Simulation summary

Q: What does PBEsol on r2SCAN geometries give for one impact of a neutral 50 eV Ar atom on initially bare Si(100), with buckled dimers (p(2×2)), after adding 13.5 F per nm² (incident along the normal, on a line that passes 1.99 Å from F 0.9 Å above the top and 1.23 Å from F 0.2 Å below the top, slab at 0 K) (remark: not checked against measurements; a longer run might end differently; one trajectory, not a mean)?
A: The net energy change after the Ar impact: relaxed slab with the Ar plus whatever left it at rest, minus pristine slab plus free Ar is 5.47 eV.